Crystal  Space group  Case  Method  Remark  Result  measured
Ba$_4$Tl$_3$InBi$_2$As$_2$  Cm  -  r2SCAN meta-GGA  -  average volume per atom 37.3 Å^3/atom  -
Cs2CaBrClI2  Immm  -  r²SCAN+D3(BJ)  -  average volume per atom 42.1 Å^3/atom  -
Ti$_4$ZrN$_4$  I4/m  -1.5% biaxial strain in the (001) plane  MACE-MPA-0 (machine-learned potential)  -  average volume per atom 11.0 Å^3/atom  -
CdHg$_3$ZnTe$_5$  R3m  -  SCAN  doubtful: it includes the strain energy of another functional's geometry  formation energy from the elements -0.27 eV atom⁻¹  -
ZrPtS$_2$Se$_2$  Pm  -  r²SCAN+D3(BJ)  -  average volume per atom 21.9 Å^3/atom  -
cadmium orthogermanate  I$\bar{4}$2m  -  r2SCAN meta-GGA  -  density 5.305 g/cm3; average nearest-neighbour interatomic distance 1.881 Å; unit-cell parameter a 5.388 Å; cell parameter along the c axis 7.794 Å; average nearest-neighbor distance at the 4-coordinate Cd site 2.193 Å  Cd2GeO4 (olivine, Pnma): density = 6.4 g/cm³ (direct density measurement)
Ba$_2$MgIn$_3$  Cm  -  MACE-MPA-0 (machine-learned potential)  -  lowest zone-centre optic mode frequency (negative when imaginary) 54.01 cm⁻¹  -
MgRh$_2$O$_6$  P$\bar{3}$1m  -  MACE-MPA-0 (machine-learned potential)  without LO-TO splitting  highest-frequency Γ mode without LO–TO splitting 556 cm⁻¹  -
YMn2Ga2C  P4/mmm, tetragonal  -  PBEsol+SOC  -  net magnetization 0.33 μ_B/atom  -
SrLaPdIn  F$\bar{4}$3m  -  r2SCAN meta-GGA  -  computed E$_{gap}$ 0.00 eV  -
SnPtO4  Fdd2  -  DFT (PBEsol)  -  average volume per atom 11.5 Å^3/atom  -
NaInSnF$_6$  P312  -  DFT (PBEsol)  without LO-TO splitting  highest-frequency Γ mode without LO–TO splitting 518 cm⁻¹  -
In$_3$Al$_4$P$_4$As$_3$  R3m  at 1 GPa  r2SCAN meta-GGA  without LO-TO splitting  highest-frequency Γ mode without LO–TO splitting 460 cm⁻¹  -
Hf$_2$FeCu  Fm$\bar{3}$m  -  AM05  -  lowest zone-centre optic mode frequency (negative when imaginary) 131.1 cm⁻¹  -
CdAl$_4$P$_4$Te  R3m  on the lattice of CdAl4P4Se  r²SCAN+D4  -  computed E$_{gap}$ 0.38 eV  -
LaSc$_5$N$_6$  P$\bar{3}$m1  -  DFT (PBEsol)  -  bulk modulus K 190 GPa  -
CdZn$_2$O$_3$  P31m  -  r²SCAN+D3(BJ)  -  computed smallest direct gap 0.625 eV  -
FeNi3Al4  P4/mmm  +1.2% biaxial strain in the (100) plane  DFT (PBEsol)  -  lowest zone-centre optic mode frequency (negative when imaginary) 120.5 cm⁻¹  -
Sc$_4$Au$_3$  R$\bar{3}$m  -  DFT (PBEsol)  -  mean density of states in a window of roughly ±0.2 eV centred on E$_F$ 1.095 states/eV per atom; VRH shear modulus G 26.56 GPa; Hill-averaged Young's modulus 72.74 GPa; elastic modulus C$_{11}$ 134.2 GPa; elastic modulus C$_{12}$ 87.33 GPa; elastic modulus C$_{13}$ 66.56 GPa  -
SbTlF6  R-3  -  DFT (PBEsol)  -  mean high-frequency relative permittivity 2.049; n$_∞$ (orientational average) 1.431; birefringence (n$_e$ − n$_o$) 0.008  -
Cu2CdPbS4  I-42m  -  rSCAN  -  mean density of states in a window of roughly ±0.2 eV centred on E$_F$ 0.196 states/eV per atom  -
ZnCd4Se5  R3m  -  r2SCAN meta-GGA  -  average volume per atom 27.6 Å^3/atom  -
cubic zirconium(III) nitride  -  +4.5% shear strain between [001] and [110]  HSE06 hybrid DFT  -  lowest zone-centre optic mode frequency (negative when imaginary) 503.6 cm⁻¹  -
PdCu  C2/m  on the lattice of PdAu  PET-MAD-S 1.6 (machine-learned potential)  without LO-TO splitting  highest-frequency Γ mode without LO–TO splitting 124 cm⁻¹  -